Computed values

With transition-state theory on rev-vdW-DF2//r²SCAN+rVV10, we obtain for tricarbonyl(trimethylenemethane)ruthenium adsorbed on a full inhibitor layer of aniline (bound by aniline → C6H6N* + H*; 1.4 per nm²), less one molecule per cell, on dried non-crystalline SiO2 featuring exposed, strained Si sites and free OH groups at an areal density of 1.4 nm⁻² (1.45 nm² cell) (remark: not checked against measurements; one patch of a glass that a learned potential made; the slab has a lower form; with estimated vibrations) a log10 of the rate constant of molecular desorption in s⁻¹ (150 °C) of 12.1.
Calculations on (cyclopentadienyl)tris(dimethylamido)hafnium adsorbed on a full inhibitor layer of iodoethane (bound by EtI → C2H4* + I* + ½ H2; 2.7 per nm²) on clean W(110) surface (1.48 nm² cell) with transition-state theory on rev-vdW-DF2//r²SCAN+rVV10 (remark: not checked against measurements; with estimated vibrations) yield a log10 of the rate constant of molecular desorption in s⁻¹ (150 °C) of 12.7.
Calculations on tetrakis(dimethylamido)molybdenum adsorbed on a full inhibitor layer of butanethiol (bound by BuSH → C4H9S* + ½ H2; 5.6 per nm²), less one molecule per cell, on bare TiN(100) (1.78 nm² cell) with transition-state theory on rev-vdW-DF2//r²SCAN+rVV10 (remark: not checked against measurements; its electronic state is in doubt; the reference layer relaxed to a lower form; with estimated vibrations) yield a log10 of the rate constant of molecular desorption in s⁻¹ (150 °C) of 12.1.
Calculations on tricarbonyl(trimethylenemethane)ruthenium adsorbed on a full inhibitor layer of 3-hexyne (bound by hexyne + H* → C6H11*; 2.8 per nm²) on Cu2O(100) with 5.6×10¹⁴ cm⁻² bridging OH (copper native oxide model) (1.43 nm² cell) with transition-state theory on r²SCAN+rVV10 (remark: not checked against measurements; with estimated vibrations) yield a log10 of the rate constant of molecular desorption in s⁻¹ (150 °C) of 12.6.
With transition-state theory on rev-vdW-DF2//r²SCAN+rVV10, we obtain for RuO4 adsorbed on a full inhibitor layer of butyltrihydroxysilane (bound by Si(nBu)(OH)3 + NH2* → SiC4H11O3* + NH3; 3.4 per nm²) on amorphous Si3N4 with 4.3×10¹⁴ cm⁻² NH2 and 4.3×10¹⁴ cm⁻² NH (1.16 nm² cell) (remark: not checked against measurements; one patch of a glass that a learned potential made; the slab has a lower form; with estimated vibrations) a log10 of the rate constant of molecular desorption in s⁻¹ (150 °C) of 12.9.
Calculations on H2 adsorbed on a full inhibitor layer of 3-hexyne (bound by hexyne + H* → C6H11*; 2.7 per nm²) on amorphous TiO2 with 4.1 OH per nm² (1.46 nm² cell) with transition-state theory on rev-vdW-DF2//r²SCAN+rVV10 (remark: r2SCAN+rVV10 missed its lab check on layers' densities and losses; one patch of a glass that a learned potential made) yield a log10 of the rate constant of molecular desorption in s⁻¹ (150 °C) of 12.9, a log10 of the rate constant of molecular desorption in s⁻¹ (250 °C) of 12.9, a log10 of the rate constant of molecular desorption in s⁻¹ (350 °C) of 12.9 and a log10 of the rate constant of molecular desorption in s⁻¹ (450 °C) of 12.8.
With transition-state theory on optB88-vdW//r²SCAN+rVV10, we obtain for tricarbonyl(trimethylenemethane)ruthenium adsorbed on a full inhibitor layer of acetic acid (bound by AcOH → C2H3O2* + H*; 3.2 per nm²) on bare TiSi2 (C54) (001) (1.57 nm² cell) (remark: not checked against measurements; the slab has a lower form; with estimated vibrations) a log10 of the rate constant of molecular desorption in s⁻¹ (150 °C) of 10.2, a log10 of the rate constant of molecular desorption in s⁻¹ (250 °C) of 11.9 and a log10 of the rate constant of molecular desorption in s⁻¹ (350 °C) of 13.1.
With transition-state theory on ωB97M-V//r²SCAN+rVV10, we obtain for GeH4 adsorbed on Si(110) at 1 ML H coverage (one H on every top-layer Si) (1.25 nm² cell) (remark: not checked against measurements) a log10 of the rate constant of molecular desorption in s⁻¹ (150 °C) of 12.6, a log10 of the rate constant of molecular desorption in s⁻¹ (250 °C) of 12.8, a log10 of the rate constant of molecular desorption in s⁻¹ (350 °C) of 12.9 and a log10 of the rate constant of molecular desorption in s⁻¹ (450 °C) of 13.0.